DFT results

When a sheet of Br4 In1 O1 Ta1 (space group C2) (1-layer) is calculated with HSEsol+SOC, the calculated smallest direct gap is 1.968 eV and the hole conductivity effective mass (directional harmonic mean) is 0.463 m_0.
We ran DFT-r2SCAN on a (010)-oriented surface of Ga (gallium) (space group Cmcm) (12.0 Å thick film) and found that its near-Fermi-level density of states (DOS, window half-width ≈ 0.2 eV) is 0.399 states/eV per atom.
We ran MS-PBEl on a substitutional Ti impurity at the Zr site (TiZr) in Fe2 In1 Zr2 (space group P4/mbm) (1 in every 12 substituted) (remark: doubtful: it includes the strain energy of another functional's geometry) and found that its substitution energy is 0.3 eV.
When Ag substituting for Cu (next to 2 Cu) in La3NiCu3 (space group P-1) (1 in 12) is calculated with DFT-r2SCAN, the near-Fermi-level density of states (DOS, window half-width ≈ 0.4 eV) is 0.723 states/eV per atom.
We ran DFT-HSE06 on Co at a substitutional site (CoSi) in c-silicon (1 in every 32 substituted) and found that its calculated E_LUMO − E_HOMO is 0.000 eV, its M_tot per cell is 1 μB and its maximum atom-resolved spin moment is 1.535 μB.
When the (100) surface of TiTaMo4 (space group Cmmm) (8.9 Å film) is calculated with r2SCAN+SOC, the calculated bandgap energy is 0.0 eV.
When Co8 Si1(110) (space group I4/mmm) (20.8 Å thick film) is calculated with optPBE-vdW, the net spin moment is 1.3 μ_B/atom.
We ran DFT-HSE06 on Ti4 Zr1(001) (space group I4/m) (8.3 Å thick film) and found that its calculated bandgap energy is 0.0 eV.